- Cs6Fe2O5 [C2/m]: r2SCAN+U+rVV10 elastic tensor component C44 9.0 GPa, elastic tensor component C55 16.3 GPa, elastic tensor component C66 13.5 GPa, elastic tensor component C15 11.9 GPa, elastic tensor component C25 0.7 GPa, elastic tensor component C35 3.8 GPa
- C18H17N3S2 [P21]: r2SCAN+rVV10 dNN(H–N) 1.02 Å, dNN(C–H) 1.08 Å, dNN(C–N) 1.30 Å, dNN(C–C) 1.39 Å, dNN(C–S) 1.66 Å